First-principles data

Ga adatom on free-standing monovacancy graphene (one C atom missing); r2SCAN+rVV10 (remark: not checked against measurements; leaving the opening costs more); barrier to cross the sheet from its landing position 1.45 eV